{"formula": "Zr6PdIn", "sg": "Pm-3", "case": "neutral Pd vacancy, 32-atom cell, from the pure elements", "xc": "r2SCAN", "formation energy [eV]": 3.95}
{"formula": "trigonal Ru-Co-Ag compound RuCo2Ag", "sg": "P3m1", "xc": "mBEEF", "remark": "doubtful: it includes the strain energy of another functional's geometry", "formation energy per atom [eV/atom]": 0.31}
{"formula": "monoclinic HfZrI4Cl2", "sg": "C2", "xc": "rev-vdW-DF2", "remark": "doubtful", "mean density of states in a window of roughly ±0.4 eV centred on EF [states/eV per atom]": 0.542}
{"formula": "cubic Hf-Mn compound HfMn", "sg": "Fd-3m", "case": "Hf-site Y (YHf), substituted fraction x = 1/12", "xc": "PBEsol", "remark": "doubtful: two programs disagree under PBEsol", "mean density of states in a window of roughly ±0.4 eV centred on EF [states/eV per atom]": 1.198, "largest single-site spin moment (m_max) [Bohr magnetons]": 0.767}